First-principles data

- cubic Li6MgH8 [Fm-3m, No. 225]: DFT-HSE06 calculated minimum vertical gap between the valence and conduction bands 4.73 eV, calculated band gap in the presence of spin-orbit coupling 4.73 eV
- larnite (calcium orthosilicate): DFT-HSE06 calculated minimum vertical gap between the valence and conduction bands 6.65 eV, calculated band gap in the presence of spin-orbit coupling 6.65 eV
- triclinic C16H28Cl2N4NiO8 [P-1, No. 2]: DFT-HSE06 calculated minimum vertical gap between the valence and conduction bands 4.86 eV, calculated band gap in the presence of spin-orbit coupling 4.83 eV
- triclinic Li5Cr2V3O10 [P-1, No. 2]: DFT-HSE06 calculated minimum vertical gap between the valence and conduction bands 2.80 eV
- monoclinic CsAgRuCl6 [C2, No. 5]: r2SCAN+rVV10 calculated minimum vertical gap between the valence and conduction bands 0.37 eV
- tetragonal Cu2FeI4 [I-42m, No. 121]: DFT-HSE06 calculated minimum vertical gap between the valence and conduction bands 2.48 eV, calculated band gap in the presence of spin-orbit coupling 2.38 eV
- maximum microcline (KAlSi3O8): DFT-r2SCAN calculated minimum vertical gap between the valence and conduction bands 5.78 eV
- tetragonal Fr2NiF4 [I4/mmm, No. 139]: r2SCAN+U calculated minimum vertical gap between the valence and conduction bands 4.96 eV, calculated band gap in the presence of spin-orbit coupling 4.73 eV